compound & theory & remark & result \\
\hline
pseudomorphic Co on Ir(100) & rev-vdW-DF2 & the same calculation in r2SCAN+rVV10 missed its lab check on wetting & energy per atom to add ML 1, referenced to strain-free bulk metal (negative if wetting) -0.06 eV; film growth energy per atom for monolayer 2, referenced to the relaxed bulk metal 0.08 eV; film growth energy per atom for monolayer 3, referenced to the relaxed bulk metal 0.08 eV; Δγ = (E_ML/sub − E_sub − N E_bulk)/A -0.12 J/m^2; binding energy per atom of the first monolayer relative to free atoms (positive = bound) 5.23 eV; energy per atom to bury the first monolayer beneath the top substrate layer 0.18 eV \\
pseudomorphic Zr on bare ZrN(100) & r2SCAN+rVV10 & this method missed its lab check on wetting & energy per atom to add ML 1, referenced to strain-free bulk metal (negative if wetting) -0.08 eV; film growth energy per atom for monolayer 2, referenced to the relaxed bulk metal -0.01 eV; film growth energy per atom for monolayer 3, referenced to the relaxed bulk metal 0.04 eV; Δγ = (E_ML/sub − E_sub − N E_bulk)/A -0.12 J/m^2; binding energy per atom of the first monolayer relative to free atoms (positive = bound) 6.04 eV \\
pseudomorphic Ir on TiN(111), with a full layer of O in the places of the next N & DFT (PBEsol) & the same calculation in r2SCAN+rVV10 missed its lab check on wetting; an idealized termination & energy per atom to add ML 1, referenced to strain-free bulk metal (negative if wetting) 3.00 eV; film growth energy per atom for monolayer 2, referenced to the relaxed bulk metal 0.04 eV; film growth energy per atom for monolayer 3, referenced to the relaxed bulk metal 0.35 eV; Δγ = (E_ML/sub − E_sub − N E_bulk)/A 6.21 J/m^2; binding energy per atom of the first monolayer relative to free atoms (positive = bound) 5.38 eV \\
Co grown pseudomorphically on Cu(100) & RPBE & the same calculation in r2SCAN+rVV10 missed its lab check on wetting & energy per atom to add ML 1, referenced to strain-free bulk metal (negative if wetting) 0.68 eV; film growth energy per atom for monolayer 2, referenced to the relaxed bulk metal -0.12 eV; film growth energy per atom for monolayer 3, referenced to the relaxed bulk metal 0.08 eV; Δγ = (E_ML/sub − E_sub − N E_bulk)/A 1.63 J/m^2; binding energy per atom of the first monolayer relative to free atoms (positive = bound) 3.67 eV; energy per atom to bury the first monolayer beneath the top substrate layer -0.30 eV \\
Nb grown pseudomorphically on Zr(0001) & DFT (PBEsol) & the same calculation in r2SCAN+rVV10 missed its lab check on wetting & energy per atom to add ML 1, referenced to strain-free bulk metal (negative if wetting) 0.81 eV; film growth energy per atom for monolayer 2, referenced to the relaxed bulk metal -0.06 eV; film growth energy per atom for monolayer 3, referenced to the relaxed bulk metal 0.27 eV; Δγ = (E_ML/sub − E_sub − N E_bulk)/A 1.48 J/m^2; energy per atom to bury the first monolayer beneath the top substrate layer -0.48 eV \\
Hf grown pseudomorphically on Ta(100) & rev-vdW-DF2 & the same calculation in r2SCAN+rVV10 missed its lab check on wetting & energy per atom to add ML 1, referenced to strain-free bulk metal (negative if wetting) -0.64 eV; film growth energy per atom for monolayer 2, referenced to the relaxed bulk metal 0.29 eV; film growth energy per atom for monolayer 3, referenced to the relaxed bulk metal 0.07 eV; Δγ = (E_ML/sub − E_sub − N E_bulk)/A -0.94 J/m^2; binding energy per atom of the first monolayer relative to free atoms (positive = bound) 7.12 eV; energy per atom to bury the first monolayer beneath the top substrate layer 1.11 eV \\
Co grown pseudomorphically on Re(0001) & r2SCAN+rVV10 & this method missed its lab check on wetting; the reference is hcp Co, though this method puts fcc lower & energy per atom to add ML 1, referenced to strain-free bulk metal (negative if wetting) 0.08 eV; film growth energy per atom for monolayer 2, referenced to the relaxed bulk metal 0.14 eV; film growth energy per atom for monolayer 3, referenced to the relaxed bulk metal 0.26 eV; Δγ = (E_ML/sub − E_sub − N E_bulk)/A 0.21 J/m^2 \\
tungsten film strained to the in-plane lattice constant of bare ZrN(100) & DFT (PBEsol) & the same calculation in r2SCAN+rVV10 missed its lab check on wetting & energy per atom to add ML 1, referenced to strain-free bulk metal (negative if wetting) 2.76 eV; film growth energy per atom for monolayer 2, referenced to the relaxed bulk metal -1.07 eV; film growth energy per atom for monolayer 3, referenced to the relaxed bulk metal 0.49 eV; Δγ = (E_ML/sub − E_sub − N E_bulk)/A 4.22 J/m^2; binding energy per atom of the first monolayer relative to free atoms (positive = bound) 6.38 eV \\
Rh grown pseudomorphically on Ta(100) & r2SCAN+rVV10 & this method missed its lab check on wetting & energy per atom to add ML 1, referenced to strain-free bulk metal (negative if wetting) -1.54 eV; film growth energy per atom for monolayer 2, referenced to the relaxed bulk metal 0.70 eV; film growth energy per atom for monolayer 3, referenced to the relaxed bulk metal 0.16 eV; Δγ = (E_ML/sub − E_sub − N E_bulk)/A -2.28 J/m^2; binding energy per atom of the first monolayer relative to free atoms (positive = bound) 7.33 eV; energy per atom to bury the first monolayer beneath the top substrate layer 1.10 eV \\
Zn grown pseudomorphically on Ru(0001) & rev-vdW-DF2 & the same calculation in r2SCAN+rVV10 missed its lab check on wetting & energy per atom to add ML 1, referenced to strain-free bulk metal (negative if wetting) -0.80 eV; film growth energy per atom for monolayer 2, referenced to the relaxed bulk metal -0.12 eV; film growth energy per atom for monolayer 3, referenced to the relaxed bulk metal -0.05 eV; Δγ = (E_ML/sub − E_sub − N E_bulk)/A -2.01 J/m^2; binding energy per atom of the first monolayer relative to free atoms (positive = bound) 1.90 eV; energy per atom to bury the first monolayer beneath the top substrate layer 1.00 eV \\
Ru grown pseudomorphically on Os(0001) & rev-vdW-DF2 & the same calculation in r2SCAN+rVV10 missed its lab check on wetting & energy per atom to add ML 1, referenced to strain-free bulk metal (negative if wetting) -0.14 eV; film growth energy per atom for monolayer 2, referenced to the relaxed bulk metal 0.03 eV; film growth energy per atom for monolayer 3, referenced to the relaxed bulk metal -0.01 eV; Δγ = (E_ML/sub − E_sub − N E_bulk)/A -0.35 J/m^2; binding energy per atom of the first monolayer relative to free atoms (positive = bound) 7.30 eV; energy per atom to bury the first monolayer beneath the top substrate layer 0.13 eV \\
pseudomorphic Ti on Ir(100) & DFT (PBEsol) & the same calculation in r2SCAN+rVV10 missed its lab check on wetting & energy per atom to add ML 1, referenced to strain-free bulk metal (negative if wetting) -1.10 eV; film growth energy per atom for monolayer 2, referenced to the relaxed bulk metal -0.04 eV; film growth energy per atom for monolayer 3, referenced to the relaxed bulk metal 0.00 eV; Δγ = (E_ML/sub − E_sub − N E_bulk)/A -2.40 J/m^2; binding energy per atom of the first monolayer relative to free atoms (positive = bound) 6.92 eV; energy per atom to bury the first monolayer beneath the top substrate layer -0.82 eV \\
Fe grown pseudomorphically on Pt(100) & RPBE & the same calculation in r2SCAN+rVV10 missed its lab check on wetting & energy per atom to add ML 1, referenced to strain-free bulk metal (negative if wetting) -0.01 eV; film growth energy per atom for monolayer 2, referenced to the relaxed bulk metal 0.05 eV; film growth energy per atom for monolayer 3, referenced to the relaxed bulk metal -0.06 eV; Δγ = (E_ML/sub − E_sub − N E_bulk)/A -0.02 J/m^2; binding energy per atom of the first monolayer relative to free atoms (positive = bound) 4.28 eV; energy per atom to bury the first monolayer beneath the top substrate layer -0.89 eV \\
pseudomorphic Ir on Au(110) & DFT (PBEsol) & the same calculation in r2SCAN+rVV10 missed its lab check on wetting; includes a change of the substrate itself; a form with a torn or sheared substrate is lower & energy per atom to add ML 1, referenced to strain-free bulk metal (negative if wetting) 2.07 eV; Δγ = (E_ML/sub − E_sub − N E_bulk)/A 2.81 J/m^2; binding energy per atom of the first monolayer relative to free atoms (positive = bound) 6.31 eV; energy per atom to bury the first monolayer beneath the top substrate layer -0.56 eV \\
Co grown pseudomorphically on Au(111) & r2SCAN+rVV10 & this method missed its lab check on wetting; the reference is hcp Co, though this method puts fcc lower & energy per atom to add ML 1, referenced to strain-free bulk metal (negative if wetting) 1.07 eV; film growth energy per atom for monolayer 2, referenced to the relaxed bulk metal 0.18 eV; film growth energy per atom for monolayer 3, referenced to the relaxed bulk metal 0.41 eV; Δγ = (E_ML/sub − E_sub − N E_bulk)/A 2.35 J/m^2 \\
Zn grown pseudomorphically on Cu(100) & r2SCAN+rVV10 & this method missed its lab check on wetting & energy per atom to add ML 1, referenced to strain-free bulk metal (negative if wetting) -0.37 eV; film growth energy per atom for monolayer 2, referenced to the relaxed bulk metal 0.04 eV; film growth energy per atom for monolayer 3, referenced to the relaxed bulk metal 0.10 eV; Δγ = (E_ML/sub − E_sub − N E_bulk)/A -0.93 J/m^2; binding energy per atom of the first monolayer relative to free atoms (positive = bound) 2.06 eV; energy per atom to bury the first monolayer beneath the top substrate layer 0.22 eV \\
Al grown pseudomorphically on Ti(0001) & r2SCAN+rVV10 & this method missed its lab check on wetting; the slab's magnetism may be an artefact & energy per atom to add ML 1, referenced to strain-free bulk metal (negative if wetting) -0.77 eV; film growth energy per atom for monolayer 2, referenced to the relaxed bulk metal -0.01 eV; film growth energy per atom for monolayer 3, referenced to the relaxed bulk metal 0.04 eV; Δγ = (E_ML/sub − E_sub − N E_bulk)/A -1.65 J/m^2; binding energy per atom of the first monolayer relative to free atoms (positive = bound) 4.50 eV; energy per atom to bury the first monolayer beneath the top substrate layer 0.29 eV \\
Pb grown pseudomorphically on Mg(0001) & rev-vdW-DF2 & the same calculation in r2SCAN+rVV10 missed its lab check on wetting & energy per atom to add ML 1, referenced to strain-free bulk metal (negative if wetting) 0.02 eV; film growth energy per atom for monolayer 2, referenced to the relaxed bulk metal 0.29 eV; Δγ = (E_ML/sub − E_sub − N E_bulk)/A 0.04 J/m^2; energy per atom to bury the first monolayer beneath the top substrate layer 0.11 eV \\
pseudomorphic Mo film on TiN(111), with the next N layer fully replaced by O & RPBE & the same calculation in r2SCAN+rVV10 missed its lab check on wetting; an idealized termination & energy per atom to add ML 1, referenced to strain-free bulk metal (negative if wetting) 2.19 eV; film growth energy per atom for monolayer 2, referenced to the relaxed bulk metal -0.22 eV; film growth energy per atom for monolayer 3, referenced to the relaxed bulk metal 0.65 eV; Δγ = (E_ML/sub − E_sub − N E_bulk)/A 4.53 J/m^2; binding energy per atom of the first monolayer relative to free atoms (positive = bound) 3.47 eV \\
Ir grown pseudomorphically on Mo(100) & RPBE & the same calculation in r2SCAN+rVV10 missed its lab check on wetting & energy per atom to add ML 1, referenced to strain-free bulk metal (negative if wetting) -0.57 eV; film growth energy per atom for monolayer 2, referenced to the relaxed bulk metal 0.75 eV; film growth energy per atom for monolayer 3, referenced to the relaxed bulk metal 0.56 eV; Δγ = (E_ML/sub − E_sub − N E_bulk)/A -0.91 J/m^2; binding energy per atom of the first monolayer relative to free atoms (positive = bound) 7.10 eV; energy per atom to bury the first monolayer beneath the top substrate layer 0.81 eV \\
Ta grown pseudomorphically on Mo(100) & r2SCAN+rVV10 & this method missed its lab check on wetting; the slab's magnetism may be an artefact & energy per atom to add ML 1, referenced to strain-free bulk metal (negative if wetting) -0.33 eV; film growth energy per atom for monolayer 2, referenced to the relaxed bulk metal -0.15 eV; film growth energy per atom for monolayer 3, referenced to the relaxed bulk metal -0.16 eV; Δγ = (E_ML/sub − E_sub − N E_bulk)/A -0.53 J/m^2; binding energy per atom of the first monolayer relative to free atoms (positive = bound) 8.63 eV; energy per atom to bury the first monolayer beneath the top substrate layer 0.01 eV \\
pseudomorphic Re on Hf(0001) & r2SCAN+rVV10 & this method missed its lab check on wetting; the slab's magnetism may be an artefact & energy per atom to add ML 1, referenced to strain-free bulk metal (negative if wetting) 1.27 eV; film growth energy per atom for monolayer 2, referenced to the relaxed bulk metal 0.71 eV; film growth energy per atom for monolayer 3, referenced to the relaxed bulk metal 0.78 eV; Δγ = (E_ML/sub − E_sub − N E_bulk)/A 2.32 J/m^2; binding energy per atom of the first monolayer relative to free atoms (positive = bound) 6.69 eV; energy per atom to bury the first monolayer beneath the top substrate layer -1.03 eV \\
Pb grown pseudomorphically on Nb(100) & RPBE & the same calculation in r2SCAN+rVV10 missed its lab check on wetting & energy per atom to add ML 1, referenced to strain-free bulk metal (negative if wetting) -0.90 eV; film growth energy per atom for monolayer 2, referenced to the relaxed bulk metal 0.08 eV; Δγ = (E_ML/sub − E_sub − N E_bulk)/A -1.30 J/m^2; binding energy per atom of the first monolayer relative to free atoms (positive = bound) 3.40 eV; energy per atom to bury the first monolayer beneath the top substrate layer 2.47 eV \\
epitaxial Co film lattice-matched in plane to bare Ti-terminated TiN(111) & rev-vdW-DF2 & the same calculation in r2SCAN+rVV10 missed its lab check on wetting; the slab's magnetism may be an artefact & energy per atom to add ML 1, referenced to strain-free bulk metal (negative if wetting) 0.15 eV; film growth energy per atom for monolayer 2, referenced to the relaxed bulk metal 0.65 eV; film growth energy per atom for monolayer 3, referenced to the relaxed bulk metal 0.53 eV; Δγ = (E_ML/sub − E_sub − N E_bulk)/A 0.32 J/m^2; binding energy per atom of the first monolayer relative to free atoms (positive = bound) 5.02 eV \\
Nb grown pseudomorphically on Ti(0001) & rev-vdW-DF2 & the same calculation in r2SCAN+rVV10 missed its lab check on wetting; the slab's magnetism may be an artefact & energy per atom to add ML 1, referenced to strain-free bulk metal (negative if wetting) 0.23 eV; film growth energy per atom for monolayer 2, referenced to the relaxed bulk metal 0.12 eV; film growth energy per atom for monolayer 3, referenced to the relaxed bulk metal 0.13 eV; Δγ = (E_ML/sub − E_sub − N E_bulk)/A 0.50 J/m^2; energy per atom to bury the first monolayer beneath the top substrate layer -0.07 eV \\
Ag grown pseudomorphically on Os(0001) & r2SCAN+rVV10 & this method missed its lab check on wetting & energy per atom to add ML 1, referenced to strain-free bulk metal (negative if wetting) -0.29 eV; film growth energy per atom for monolayer 2, referenced to the relaxed bulk metal 0.00 eV; film growth energy per atom for monolayer 3, referenced to the relaxed bulk metal 0.07 eV; Δγ = (E_ML/sub − E_sub − N E_bulk)/A -0.73 J/m^2; binding energy per atom of the first monolayer relative to free atoms (positive = bound) 3.47 eV; energy per atom to bury the first monolayer beneath the top substrate layer 1.73 eV \\
pseudomorphic Au on Ru(0001) & rev-vdW-DF2 & the same calculation in r2SCAN+rVV10 missed its lab check on wetting & energy per atom to add ML 1, referenced to strain-free bulk metal (negative if wetting) -0.42 eV; film growth energy per atom for monolayer 2, referenced to the relaxed bulk metal 0.04 eV; film growth energy per atom for monolayer 3, referenced to the relaxed bulk metal 0.14 eV; Δγ = (E_ML/sub − E_sub − N E_bulk)/A -1.05 J/m^2; binding energy per atom of the first monolayer relative to free atoms (positive = bound) 3.79 eV; energy per atom to bury the first monolayer beneath the top substrate layer 1.47 eV \\
Ru grown pseudomorphically on Cu(100) & r2SCAN+rVV10 & this method missed its lab check on wetting & energy per atom to add ML 1, referenced to strain-free bulk metal (negative if wetting) 0.99 eV; film growth energy per atom for monolayer 2, referenced to the relaxed bulk metal 0.48 eV; film growth energy per atom for monolayer 3, referenced to the relaxed bulk metal 0.34 eV; Δγ = (E_ML/sub − E_sub − N E_bulk)/A 2.51 J/m^2; binding energy per atom of the first monolayer relative to free atoms (positive = bound) 5.68 eV; energy per atom to bury the first monolayer beneath the top substrate layer -0.20 eV \\
epitaxial V film lattice-matched in plane to bare Ta-terminated θ-TaN(0001) & r2SCAN+rVV10 & this method missed its lab check on wetting; the slab's magnetism may be an artefact & energy per atom to add ML 1, referenced to strain-free bulk metal (negative if wetting) -0.03 eV; film growth energy per atom for monolayer 2, referenced to the relaxed bulk metal -0.04 eV; film growth energy per atom for monolayer 3, referenced to the relaxed bulk metal 0.21 eV; Δγ = (E_ML/sub − E_sub − N E_bulk)/A -0.06 J/m^2; binding energy per atom of the first monolayer relative to free atoms (positive = bound) 4.94 eV \\
pseudomorphic Pd on bare TiN(111), ending in Ti & RPBE & the same calculation in r2SCAN+rVV10 missed its lab check on wetting; the slab's magnetism may be an artefact; this method wrongly makes the bulk metal magnetic & energy per atom to add ML 1, referenced to strain-free bulk metal (negative if wetting) -1.21 eV; film growth energy per atom for monolayer 2, referenced to the relaxed bulk metal 0.22 eV; film growth energy per atom for monolayer 3, referenced to the relaxed bulk metal 0.14 eV; Δγ = (E_ML/sub − E_sub − N E_bulk)/A -2.51 J/m^2 \\
Al grown pseudomorphically on Nb(110) & r2SCAN+rVV10 & this method missed its lab check on wetting & energy per atom to add ML 1, referenced to strain-free bulk metal (negative if wetting) -0.75 eV; film growth energy per atom for monolayer 2, referenced to the relaxed bulk metal -0.05 eV; film growth energy per atom for monolayer 3, referenced to the relaxed bulk metal 0.06 eV; Δγ = (E_ML/sub − E_sub − N E_bulk)/A -1.57 J/m^2; binding energy per atom of the first monolayer relative to free atoms (positive = bound) 4.49 eV; energy per atom to bury the first monolayer beneath the top substrate layer 0.53 eV \\
W grown pseudomorphically on Mo(100) & rev-vdW-DF2 & the same calculation in r2SCAN+rVV10 missed its lab check on wetting & energy per atom to add ML 1, referenced to strain-free bulk metal (negative if wetting) 0.38 eV; film growth energy per atom for monolayer 2, referenced to the relaxed bulk metal 0.06 eV; film growth energy per atom for monolayer 3, referenced to the relaxed bulk metal -0.02 eV; Δγ = (E_ML/sub − E_sub − N E_bulk)/A 0.62 J/m^2; binding energy per atom of the first monolayer relative to free atoms (positive = bound) 8.35 eV; energy per atom to bury the first monolayer beneath the top substrate layer -0.42 eV \\